Simulation summary

When a vacancy of O next to interstitial H in HfZrO4 (space group Pc) (on the O site with 2 Hf + 2 Zr neighbours at a mean 2.19 Å, net spin 1 μB at charge 0 and 0 μB at charge -1, in a metastable form at charge 0) is calculated with hybrid DFT (HSE06) (remark: one charge is never the lowest (negative U); one vibration describes it poorly; such values missed their lab check), the Huang Rhys factor (charge 0, from the geometry of charge -1) is 26, the effective phonon energy (charge 0, along the 0/-1 configuration coordinate) is 35 meV, the Huang Rhys factor (charge -1, from the geometry of charge 0) is 22 and the effective phonon energy (charge -1, along the 0/-1 configuration coordinate) is 34 meV. When F incorporated on the O sublattice in alpha-aluminium oxide (space group R3̄c) (μ_tot(q = 0) = 1 μB, μ_tot(q = -1) = 0 μB) is calculated with hybrid DFT (HSE06) (remark: one charge is never the lowest (negative U); it has rearranged away from the named sites; one vibration describes it poorly; such values missed their lab check), the Huang Rhys factor (charge 0, from the geometry of charge -1) is 69, the effective phonon energy (charge 0, along the 0/-1 configuration coordinate) is 35 meV, the effective phonon energy (charge -1, along the 0/-1 configuration coordinate) is 37 meV and the emission width at 0 K (hole capture at charge -1) is 0.73 eV.